DFT results

S<sub>4</sub>TaY [No. 15] by r²SCAN+rVV10 => formation energy -1.5 eV per atom
Cl<sub>8</sub>H<sub>2</sub>NbRb [No. 2] by r²SCAN+rVV10 => computed band gap 2.6 eV
Ru<sub>6</sub>Ta<sub>5</sub>Zn [No. 65] by r2SCAN => interband ε2 (0.5 eV) 52, interband ε2 (0.75 eV) 37, interband ε2 (1 eV) 29, interband ε2 (1.25 eV) 23, interband ε2 (1.5 eV) 22, interband ε2 (2 eV) 22
ScY<sub>2</sub> [No. 12] by r2SCAN => electrons per atom (filled shells, Y 4d) 2.1, band centre from the Fermi level (filled shells, Y 4d) -0.98 eV, electrons per atom (filled shells, Sc 3d) 1.7, band centre from the Fermi level (filled shells, Sc 3d) -0.76 eV
As<sub>4</sub>Fe<sub>4</sub>NaSr [No. 65], 57Fe Mössbauer spectroscopy by r2SCAN => isomer shift against α-iron (Fe) 0.34 mm/s, quadrupole splitting (Fe) 0.56 mm/s, field gradient Vzz (Fe) 3.00 ×10²¹ V/m², field gradient's asymmetry (Fe) 0.89, spin moment in atomic sphere (Fe) 2.87 μB
Ca<sub>4</sub>MgZn<sub>5</sub> [No. 123] by r2SCAN => wavelength (dip in reflectance) 570 nm, reflectance (dip in reflectance) 57 %
Bi<sub>2</sub>CoSc<sub>5</sub> [No. 55] by r2SCAN => site moments (Co) -0.11 μB
InLaY<sub>2</sub> [No. 44] by r2SCAN => states at the Fermi level per eV per atom of its element (La 5d) 0.82, states at the Fermi level per eV per atom of its element (La 4f) 0.11, states at the Fermi level per eV per atom of its element (Y 4d) 0.88, states at the Fermi level per eV per atom of its element (In 5s) 0.012, states at the Fermi level per eV per atom of its element (In 5p) 0.38
B<sub>6</sub>H<sub>10</sub> [No. 36] by r²SCAN+rVV10 => elastic constant (C44) 6.3 GPa, elastic constant (C55) 2.5 GPa, elastic constant (C66) 3.5 GPa
C₁₄H₁₀AgN₅O₃S₂ [P2/c, monoclinic] by r²SCAN+rVV10 shifted to the HSE06 gap => refractive index at long wavelengths 1.96, electronic permittivity 3.82, refractive index at 589 nm 2.08, birefringence at long wavelengths 0.496, birefringence at 589 nm 0.650, Abbe number 7.7
S<sub>3</sub>Sc<sub>2</sub> [No. 70] by r2SCAN => electron effective mass 0.53 electron masses
Y4PtSe3 [I4/mmm] by r2SCAN => log moment slope with log volume 4.74, hydrostatic bulk modulus 74.6 GPa